First-principles data

DFT (PBEsol) gives SnGe5 (space group Cm) (at 0.5 GPa) a calculated bandgap of 0.00 eV.